Crystal  Symmetry  Case  Method  Remark  Result  measured
spinel zinc gallate  -  Na-for-Zn substitution (Na_Zn), sublattice concentration 1/8  DFT-HSE06  doubtful: it includes the strain energy of another functional's geometry  energy of substitution 3.27 eV  -
Co4Ge4ScSn2  I-42m, no. 121  (100)-oriented surface, 9.7 Å slab  DFT-r2SCAN  -  mean nearest-neighbour distance 2.369 Å; film thickness t from the outermost nuclear positions 8.563 Å; shortest interatomic distance 2.258 Å  -
MgP2  Cmce  Pb substituting for P (3-fold site), 1 in 48  DFT-HSE06  -  energy of substitution 2.30 eV  -
In2S2Se  R-3m, no. 166  2D sheet, 1L  r²SCAN+D4  -  cleavage energy E_cl 0.23 J m-2  -
AgCuSn  F-43m, no. 216  Pb-for-Ag substitution (Pb_Ag), sublattice concentration 1/8  PET-OMAD-S (machine-learned potential)  -  energy of substitution 0.14 eV  -
ClSbSr4Te2  I4/mmm, no. 139  (100)-oriented surface, 13.0 Å slab  SevenNet-0 (machine-learned potential)  -  surface energy 0.23 J m-2  -
MoO11Ta2W  R3m, no. 160  2D sheet, number of layers: 2  optB88-vdW  -  calculated direct gap E_g,dir 2.580 eV  -
As2Se3  C2/m  W substituting for As (3-fold site), 1 in 12  PBEsol+SOC  doubtful: the moment doesn't fit the electron count, so bands are partly filled on this k-mesh  total spin magnetic moment of the cell 2.485 μ_B; maximum local spin moment 1.373 μ_B; largest single-atom μ_orb (magnitude) 0.168 μ_B  -
Cd3Mg2S3Se2  Imm2, no. 44  (100)-oriented surface, 4.2 Å slab  HISS  -  calculated direct gap E_g,dir 3.482 eV  -
AlMg2NaSe4  I-42m, no. 121  -  r²SCAN+rVV10  -  electron effective mass m* 0.22 mₑ  -
GaLaNi2  R-3m, no. 166  (10-10)-oriented surface, 12.0 Å slab  HSEsol  -  work function φ 3.63 eV  -
Al2Mo3W2  R-3m  -  DFT-r2SCAN  -  average volume per atom 15.5 Å³ per atom  -
AlInSe2  R3m, no. 160  -  DFT-r2SCAN  without LO-TO splitting  highest optical phonon frequency at Γ 344 1/cm  -
Cl4Cu3Li  I-42m, no. 121  -  rSCAN  -  calculated energy gap 1.49 eV  -
Ba3O6Zr2  I4/mmm, no. 139  neutral O interstitial (O_i), 33-site supercell  M11-L  doubtful: the average over energy may be far from the value at the Fermi level itself, and can even change the other way  electronic DOS in a window of about ±0.4 eV centered on the Fermi energy 0.161 states/eV per atom  -
MgZrTiO5  C2/m  (100) surface, 10.0 Å film  DFT-HSE06  -  ionization energy 8.26 eV  -
InGa3  P4mm  Ge substituting for In, 1 in 8  DFT-PBEsol  -  electronic DOS in a window of about ±0.4 eV centered on the Fermi energy 0.396 states/eV per atom  -
AlCr4  -  (110) thin film, t_film ≈ 9 Å, surface ∥ parent {310}_cubic, outermost Cr → Mo  rev-vdW-DF2  -  work function φ 3.91 eV  -
Ba2SnTe3  C2/c, no. 15  (001)-oriented surface, 13.6 Å slab  DFT-HSE06  -  mean nearest-neighbour distance 3.134 Å; film thickness t from the outermost nuclear positions 12.16 Å; shortest interatomic distance 2.927 Å  -
chalcopyrite zinc silicon phosphide  I-42d, no. 122  Sb-for-Si substitution (Sb_Si), sublattice concentration 1/8  DFT-PBEsol  -  calculated max. energy gap near E_F 0.825 eV; calculated electronic gap between occupied and empty levels 0.000 eV  undoped ZnSiP2 (chalcopyrite, I-42d): band gap = 2.07 eV (298 K, pseudodirect, possibly indirect)
titanite-type CaGe2O5  C2/c  Cu substituting for Ge (4-fold site), 1 in 8  MS0  -  total spin magnetic moment of the cell 3 μ_B; maximum local spin moment 1.013 μ_B  -
Al12Ni  Im-3, no. 204  (001)-oriented surface, 11.2 Å slab  DFT-r2SCAN  -  calculated energy gap 0.00 eV  -
CGaNbTi  P-6m2, no. 187  Ta-for-Nb substitution (Ta_Nb), sublattice concentration 1/8  BEEF-vdW  -  energy of substitution 0.01 eV  -
MgO3Zn2  Cc, no. 9  (010)-oriented surface, 9.6 Å slab  BEEF-vdW  doubtful: it includes the strain energy of another functional's geometry  surface energy 1.22 J m-2  -
PRhSe  P2_13, no. 198  (001)-oriented surface, 11.6 Å slab  HSE12  -  calculated energy gap 0.92 eV  -
Bi4BrI3Pb8  R-3m, no. 166  -  PET-MAD-S 1.6 (machine-learned potential)  -  c44 17.05 GPa; highest Gamma-point phonon wavenumber of the calculated cell 99.40 1/cm; ΔH_mix relative to Pb2BiI (R-3m) and Pb2BiBr (R-3m) 3.507 meV atom⁻¹; Poisson's ratio (Voigt–Reuss–Hill average) 0.320; longitudinal acoustic velocity (polycrystalline average) 2.415 km s⁻¹; transverse elastic wave velocity in the polycrystal 1.242 km s⁻¹  -
Cl4Cs2I2Sn  I4/mmm, no. 139  -  DFT-PBEsol  -  ΔH_f -1.42 eV/atom  -
zinc blende aluminum arsenide  F-43m, no. 216  Cu-for-Al substitution (Cu_Al), sublattice concentration 1/16  r²SCANh  -  calculated electronic gap between occupied and empty levels 0.000 eV  -
Al4CuTi5  P4/mmm, no. 123  (101)-oriented surface, 8.3 Å slab  DFT-HSE06  -  electronic DOS in a window of about ±0.2 eV centered on the Fermi energy 0.635 states/eV per atom  -
wolframite-type scandium niobate  -  Te-for-Nb substitution (Te_Nb), sublattice concentration 1/4  LAK  -  total spin magnetic moment of the cell 1 μ_B; maximum local spin moment 0.196 μ_B  -
As2CaCo2  I4/mmm, no. 139  neutral vacancy on the Co sublattice (V_Co), 25 atoms per supercell, pure elements as reference  SevenNet-l3i5 (machine-learned potential)  -  energy of formation 0.26 eV  -
AuNiPd2  R-3m, no. 166  (11-20)-oriented surface, 9.6 Å slab  MACE-MPA-0 (machine-learned potential)  -  surface energy 1.39 J m-2  -